{"compound": "a-SiO2 functionalized with OH at 4.1 groups/nm²", "system": "C atom (in a molecule with no bond to the surface; bonded to H, 2 C and Hf; one of 10 alike) of intact adsorbed HfCp2Cl2, θ = 0.69 nm⁻²", "method": "HSE06 ΔSCF on r2SCAN+rVV10 geometries", "remark": "not checked against measurements; one small patch, and a learned potential made the glass; the surface is metastable, as it has a lower form", "core-level C 1s binding-energy shift (relative to C bonded to H, 2 C and Hf in gaseous HfCp2Cl2) [eV]": -0.58}